crystal, space group, case, theory, remark, WF [eV]
V2GaC, P63/mmc, "(10-10) surface, 12.6 Å film", r2SCAN, -, 4.01
intermetallic Rh3Ni, "Pm-3m, #221", "(111) face, 6.4 Å thick layer", PBEsol, -, 5.16
titanium arsenide Ti2As, -, "(001) film, film thickness ~14 Å", PBEsol, -, 3.25
calcium iridium silicide CaIr4Si2, "P4_2/mnm, #136", "(001) face, 5.7 Å thick layer", HSE06, -, 4.67
Ni3Cu2Ga, Cmmm, "(100) surface, 5.5 Å film", HSEsol+SOC, -, 4.90
intermetallic LaIrAl2, "R3m, #160", "(11-20) face, 8.7 Å thick layer", vdW-DF3-opt2, -, 3.93
Pt2Si3, P63/mmc, "(10-10) surface, 6.8 Å film", SG4, -, 4.75
titanium rhodium nickel antimonide Ti2RhNiSb2, "R3m, #160", "(11-20) face, 4.2 Å thick layer", LDA, -, 4.09
intermetallic La3AuZn2, "P4/mmm, #123", "(110) face, 10.5 Å thick layer", r2SCAN, -, 2.88
intermetallic AuCuSn2, "P-3m1, #164", "(10-10) face, 3.7 Å thick layer", r2SCAN, -, 4.47
intermetallic Ag4Cu, "C2/m, #12", "(100) face, 9.4 Å thick layer", BEEF-vdW, "doubtful: the k-mesh, or the interpolation on it, may be too coarse", 4.34
Ca2Mg5Y, I4/mmm, "(100) surface, 10.7 Å film", HSE06, -, 3.32
LaYGeSe, "R3m, #160", "(11-20) face, 8.4 Å thick layer", PBEsol, -, 3.41
intermetallic Mg5Au3, "I4/mcm, #140", "(100) face, 10.6 Å thick layer", r2SCAN, -, 3.94
intermetallic PdCu5, "Cmmm, #65", "(100) face, 5.5 Å thick layer", optB88-vdW, -, 4.82
TaW2, C2/m, "(100) surface, 9.6 Å film", r2SCAN, -, 4.04
strontium calcium germanide SrCaGe, "P4/nmm, #129", "(100) face, 7.3 Å thick layer", PBEsol, -, 2.93
intermetallic BaNi3, "R-3m, #166", "(11-20) face, 12.2 Å thick layer", BEEF-vdW, -, 3.17
intermetallic Ta4W5, "P-3m1, #164", "(10-10) face, 7.8 Å thick layer", r2SCAN, -, 4.11
Rh2Ga2Ge, P-3m1, "(10-10) surface, 3.6 Å film", N12, doubtful, 4.15
silver selenide Ag5Se4, "I4/m, #87", "(101) face, 11.8 Å thick layer", PBEsol, "doubtful: the cells may differ in a second way, such as a distortion that only some of them made, so their differences needn't come from the stated change", 5.28
Mg2In5Bi, Pbam, "(100) surface, 16.9 Å film", PBEsol, "doubtful: the cells may differ in a second way, such as a distortion that only some of them made, so their differences needn't come from the stated change", 4.01
Zr3GeO, Cmcm, "(100) surface, 7.0 Å film", r2SCAN, -, 3.12
intermetallic NbPtAu, "Cmcm, #63", "(001) face, 6.9 Å thick layer", LDA, -, 5.27
intermetallic BaAuSn, -, "(100) film, ~10 Å thick, indexed on the ordered crystal's axes, outermost Sn replaced by Sb", r2SCAN, -, 3.01
intermetallic V3Rh7, "C2/m, #12", "(100) face, 13.3 Å thick layer", r2SCAN, -, 4.26
NbRu6Al5, Immm, "(001) surface, 19.1 Å film", PBEsol, -, 4.76
tantalum tungsten molybdenum nitride TaW2MoN4, "P-6m2, #187", "(11-20) face, 7.1 Å thick layer", AM05, -, 3.88
hafnium titanium selenide Hf3Ti2Se10, -, sheet, PBEsol, -, 5.30
Mn4AuC2As, P-6m2, "(11-20) surface, 5.9 Å film", PBEsol, -, 4.65
gadolinium platinum silicide GdPtSi, -, "(110) film, t ≈ 7 Å, outermost Pt atoms replaced with Ni", HSE06, -, 3.69
yttrium ruthenium antimonide Y6RuSb2, "P-62m, #189", "(10-10) face, 7.0 Å thick layer", WC, -, 2.39